Computed values

vdW-DF2 run on monoclinic Ba3Pt7B2 (C2/m) finished: DOS within ~0.4 eV of E_F = 0.283 states/eV per atom
MGGAC run on rhombohedral HfTa2Nb2 (R-3m), neutral Nb monovacancy, simulation box of 35 atoms finished: DOS within ~0.4 eV of E_F = 1.170 states/eV per atom
r2SCAN+SOC run on hexagonal Hf2Zr3Sb3 (P6_3/mcm), neutral Zr-on-Hf antisite defect, simulation box of 32 atoms finished: DOS within ~0.4 eV of E_F = 0.778 states/eV per atom
DFT-r2SCAN run on anti-rutile dititanium nitride, K substituting for Ti, sublattice concentration 1/16 finished: DOS within ~0.4 eV of E_F = 0.573 states/eV per atom